First-principles data

Compound & Space group & Functional & Formation energy [eV per atom] \\
\hline
YSbTeSe & R3m & PBEsol & -0.67 \\